N vacancy near the Si3N4/GaN interface, polar faces of GaN, 0.8 Å into the GaN from interface 2, the N face, (000-1), of GaN against Si3N4, at a site bonded to 3 Ga + 1 Si
functional: HISS
remark: one site in one model; shallow levels aren't counted
stable charge with the Fermi level at the VBM of GaN: 1 e
stable charge with the Fermi level at the CBM of GaN: -3 e